Simulation summary

## ZrSi2GeO8 (space group P2/m)
PBE results
incompressibility: 230 GPa